MgBeSn2As4 [I-4, tetragonal] by r2SCAN => heat of formation -0.31 eV/atom